Calculations on the band of the C-H stretch of CH bonded to two C and Hf (5 modes per cell) at the reacting site after the step O-Hf(C5H5)(NMe2)(OH)* + H2O → O-Hf(C5H5)(OH)2* + HNMe2 (earlier: HfCp(NMe2)3 binds at O-H and loses NMe2 as HNMe2, then H2O replaces the grafted group's NMe2 with OH, releasing HNMe2) on α-cristobalite SiO2(101) surface with 4.9 single silanol groups per nm² (cell covering 1.6 square nanometres) with r²SCAN+rVV10 (remark: such values missed their lab check in r2SCAN+rVV10; the product may have lower forms) yield an ω_harm (intensity-weighted mean) of 3213 1/cm, an anharmonic wavenumber ν̃_anh (Morse approximation) of 3089 1/cm and a harmonic vibrational frequency upon H-to-D isotopic substitution of 2382 1/cm.